Simulation summary

- extra H₂O molecule, whole or dissociated into two OH groups, in amorphous In-Ga oxide (In:Ga = 2:1): HISS (remark: a learned potential made the glass; not checked against measurements, and a related check on crystals missed) standard deviation over sites beside voids of the energy as two hydroxyls minus that as the intact molecule 0.47 eV